r2SCAN gives Ba2SrZn6 (P6/mmm) an average volume per atom of 27.2 Å³/atom. r2SCAN gives SrVTeO6 (P-31c) a ΔE to next VB (same spin) of 0.00 eV.